Q: What does vdW-DF3-opt2 give for Na2Ti3O7 (space group P21/m)?
A: The lattice parameter a is 8.555 Å, the length of lattice vector b is 3.792 Å, the unit-cell parameter c is 9.137 Å and the lattice angle β is 101.79 deg.